Within r2SCAN with a full core hole, an O atom (neighbours Ga at 1.92 Å (which has 5 O), Zn at 1.98 Å (5 O), In at 2.08 Å (6 O)) in amorphous InGaZnO<sub>4</sub> cooled from the melt at 270 K/ps (no defects, quench #8, broadening = 1 eV, energy calibrated to expt. ZnO peak) (remark: such values missed their lab check; a learned potential made the glass) is found to have an oxygen K-edge photoabsorption onset (defined by σ reaching 0.25 Mb) of 531.73 eV, an O K-edge XAS centroid (528–548 eV) of 538.44 eV, an energy of the 1st of 4 peaks in the oxygen K-edge X-ray absorption spectrum of 533.2 eV, an energy of the 2nd of 4 peaks in the O K-edge XANES of 537.3 eV, a hν at O K-edge XAS peak 3 of 4 of 538.9 eV and an O K-edge XANES peak energy (peak 4 of 4) of 540.9 eV.